DFT results

Calculations on the reaction Ge2H6(g) + Cl* → GeH3* + GeH3Cl(g) (exchange with a surface group; the two bonds swap partners) at a surface Si atom that is rebonded to a step on chlorine-covered silicon (001)-2×1 surface containing rebonded SB steps (lateral cell area of 4.73 nm²) with r2SCAN+rVV10 (remark: not checked against measurements) yield an activation barrier relative to the adsorbed state of 2.28 eV, a transition-state energy relative to the separated reactants of 1.95 eV and a ΔE‡_overall, largest rise from any state to a subsequent one, desorption step included of 2.28 eV.